DFT results

At the DD-RSH-CAM level, a Pt-on-Si substitution (Pt_Si) in zinc-blende Ge0.5Si0.5 (remark: unreliable, as a larger cell changes the relaxation energy greatly) shows a mean phonon energy E_ph for capture of a hole by the -1 charge state of 30 meV.